{"compound": "free-standing rutile (P42/mnm) TiO2(110) slab with 6 cation layers", "system": "2×1 cell, bare, doped with 2 Nd for Ti and 1 O vacancy per 38 Å² cell, dopants in the second cation layer", "method": "r2SCAN+rVV10", "remark": "not checked against measurements", "solution energy (taking up hexagonal Nd2O3 and giving off rutile TiO2) [eV per Nd]": 0.604, "dopant-induced shift in the vacuum-level step ΔE_vac (dopant side minus far side) [eV]": 0.17}
{"compound": "a free-standing (100) film of 6 cation layers cut from polar orthorhombic (Pca21) HfO2", "system": "polar axis c, 1×2 cell, bare, doped with 2 Nd for Hf and 1 O vacancy per 51 Å² cell, dopants in the outermost cation layer", "method": "r2SCAN+rVV10", "remark": "not checked against measurements; the doped film is only metastable; includes a lasting rearrangement of the host", "Nd solution energy with hexagonal Nd2O3 as source and monoclinic HfO2 as sink [eV per Nd]": -0.248, "dopant-induced shift in the vacuum-level step ΔE_vac (dopant side minus far side) [eV]": -1.00}